First-principles data

crystal  case  method  remark  result
the gas-phase reaction NbH5 + NH3 → NbH4(NH2) + H2  -  PBE0-D3(BJ)  not checked against measurements  enthalpy change of the reaction at 298 K -139.2 kJ mol⁻¹; ΔS of reaction at T = 298 K and p = 1 bar -34 J/(mol K)
gas-phase reaction Ni(dmap)2 + NH3 → Ni(NH2)(dmap) + Hdmap  dmap: 1-dimethylamino-2-propoxo  r2SCAN-D4//PBE0-D3(BJ)  not checked against measurements; a ground state's spin is unsure  enthalpy change of the reaction at 298 K 119.2 kJ mol⁻¹